Simulation summary

According to r²SCAN, Ru3Ta on ZrO2 (remark: a learned potential made the glass; this method failed a lab check: effective work function on HfO₂) has an effective work function of 4.297 eV.

According to r²SCAN+rVV10 with HSE06 band edges, Ba3In2O6(001) deposited on rhombohedral InSe(0001) has a valence offset (film less substrate) of 0.49 eV and a conduction offset (film less substrate) of 1.49 eV.

At the r²SCAN+rVV10 level, Ir(111)/BeAl2O4(100) (remark: this method failed a lab check: a work of adhesion's change between two substrates) shows a work of separation of 1.50 J/m², a work of adhesion (at most twice the metal's surface energy) of 1.50 J/m² and a contact angle of 119 degrees.

At the r²SCAN+rVV10 level, AlF3(10-14) on TiAl(101) (remark: this method missed its lab check) shows a static permittivity of the film along the normal of 4.97.

According to r²SCAN+rVV10 with HSE06 band edges, In(101)/Li2SiO3(100) has an electron barrier of 3.04 eV.

According to r²SCAN+rVV10, Pd(111)/Zr-terminated CaZrO3(010) has a spacing of 2.07 Å.

According to r²SCAN+rVV10, I-4 ZnGa2Te4(100) on P4/nmm ThOSe(001) has a work of separation of 0.25 J/m², a shortest distance across of 3.49 Å and an interface dipole of -0.60 eV.

According to r²SCAN, NbZn3/GaN(000-1) has an interface energy of 1.11 J/m².